First-principles data

| Crystal | Space group | System | Theory | Remark | γ_surf [J/m^2] |
|---|---|---|---|---|---|
| Cu1 N2 P1(1 0 2) slab | I4̄2d | - | DFT-r2SCAN | - | 1.6 |
| Ga3 In2 La3 O12(1 0 0) slab | Ia3̄d | - | DFT-r2SCAN | - | 1.4 |
| Ba3AlO4F | I4/mcm | (111) surface | DFT-r2SCAN | - | 0.8 |
| Fe1 O4 Pr1(0 1 0) slab | Cmc2₁ | - | DFT-r2SCAN | may be polar | 1.0 |
| TaMo | Cmmm | (111) surface | DFT-r2SCAN | - | 3.2 |
| Rb2Sn2O3 | Pmmn | (001) surface | DFT-r2SCAN | - | 0.2 |
| CuZn2Au3Si2Te8 | P-4 | (101) surface | DFT-r2SCAN | - | 0.2 |
| ErZr2TaRu4 | P4/mmm | (101) surface | DFT-r2SCAN | - | 2.4 |